compound; case; method; substitution energy [eV]
D024 Pt3Ti; Cd incorporated on the Ti sublattice (site 2 of 2), substituted fraction x = 1/8; DFT-PBEsol; 2.28